Computed values

* interstitial O near the interface of monoclinic HfO2(001) on amorphous SiO2, 5.2 Å into the amorphous SiO2 from interface 2, bonded to 1 O + 2 Si at charge +1, bonded to 2 Si at charge -2: HSE06 (remark: one site in one model; this method missed its lab check) effective U for charge state 0 3.18 eV
* interstitial C near the interface of SiO2 on the polar faces of 4H-SiC (model 3), 1.5 Å into the 4H-SiC from interface 1, the Si face, (0001), of 4H-SiC against SiO2, bonded to 2 C + 1 Si at charge +2, bonded to 1 C + 3 Si at charge -2: HSE06 (remark: one site in one model; its depth differs with its charge; this method missed its lab check) effective U for charge state -1 0.62 eV
* interstitial H near the interface of SiO2 on relaxed Si0.25Ge0.75(001), 1.5 Å into the amorphous SiO2 from interface 2, bonded to 1 O at charge +1, bonded to 1 Si at charge -1: HSE06 (remark: one site in one model; the H stays a proton, with its electrons on the stack's own atoms; its depth differs with its charge; this method missed its lab check) effective U for charge state 0 0.27 eV
* interstitial O near the interface of Al2O3 on cation-terminated In0.5Ga0.5As(001), 0.7 Å into the In0.5Ga0.5As from interface 2, the lower cation-terminated (001) face of In0.5Ga0.5As against Al2O3, bonded to 1 As + 1 In at charge +2, bonded to 1 Al + 1 Ga + 1 In at charge -2: HISS (remark: one site in one model; includes a wider rearrangement of the stack; the defect moves or rebonds away from this site; not converged with the cell's size; a charge may be bound only by the small cell; its depth differs with its charge; the same calculation in HSE06 missed its lab check) effective U for charge state -1 -0.96 eV
* extra O atom at an interstitial site near the amorphous Hf0.5Zr0.5O2/amorphous SiO2 interface, 4.0 Å into the amorphous Hf0.5Zr0.5O2 from interface 1, bonded to 3 Hf + 1 O at charge +2, bonded to 1 Hf + 1 Si at charge -2: HISS (remark: one site in one model; includes a wider rearrangement of the stack; the defect moves or rebonds away from this site; not converged with the cell's size; its depth differs with its charge; the same calculation in HSE06 missed its lab check) effective U for charge state 0 2.23 eV, effective U for charge state -1 -1.38 eV
* extra O atom at an interstitial site near the amorphous HfO2/amorphous In2O3 interface, 5.0 Å into the amorphous In2O3 from interface 2, bonded to 2 In + 1 O at charge +2, bonded to 3 In at charge -2: HSE06 (remark: one site in one model; includes a wider rearrangement of the stack; the defect moves or rebonds away from this site; not converged with the cell's size; its depth differs with its charge; this method missed its lab check) effective U for charge state +1 -1.12 eV, effective U for charge state 0 1.77 eV